| compound | space group | functional | result |
|---|---|---|---|
| TlTaF<sub>6</sub> (thallium tantalum fluoride) | R-3 | an optimally tuned hybrid (PBE-based, with a spin-orbit correction) | calculated excess of the least direct gap over the band gap, by the optimally tuned hybrid 0.00 eV |
| LiReO<sub>2</sub>F<sub>4</sub> | P-42<sub>1</sub>m | an optimally tuned hybrid (PBE-based, with a spin-orbit correction) | calculated excess of the least direct gap over the band gap, by the optimally tuned hybrid 0.01 eV |
| orthorhombic zinc tetraborate | #63 | an optimally tuned hybrid (PBE-based, with a spin-orbit correction) | calculated excess of the least direct gap over the band gap, by the optimally tuned hybrid 0.20 eV |
| ThSnCl<sub>6</sub> (thorium tin chloride) | P-6 | an optimally tuned hybrid (PBE-based, with a spin-orbit correction) | calculated excess of the least direct gap over the band gap, by the optimally tuned hybrid 0.34 eV |
| SnGeO<sub>3</sub> | R-3 | an optimally tuned hybrid (PBE-based, with a spin-orbit correction) | calculated excess of the least direct gap over the band gap, by the optimally tuned hybrid 1.39 eV |
| K<sub>2</sub>PtF<sub>6</sub> (potassium platinum fluoride) | P-3m1 | an optimally tuned hybrid (PBE-based, with a spin-orbit correction) | calculated excess of the least direct gap over the band gap, by the optimally tuned hybrid 0.01 eV |
| perovskite KMgF<sub>3</sub> | - | an optimally tuned hybrid (PBE-based) | calculated excess of the least direct gap over the band gap, by the optimally tuned hybrid 0.29 eV; tuned share of exact exchange at short range 46.5 %; spread of the Wannier function that it's tuned on 0.65 Å² |
| Cs<sub>3</sub>Hg<sub>2</sub>F<sub>7</sub> (cesium mercury fluoride) | I4/mmm | an optimally tuned hybrid (PBE-based, with a spin-orbit correction) | calculated excess of the least direct gap over the band gap, by the optimally tuned hybrid 1.66 eV |